Simulation summary

DFT (r2SCAN) gives Li2CrO3 [C2/c] a formation enthalpy of -2.23 eV per atom.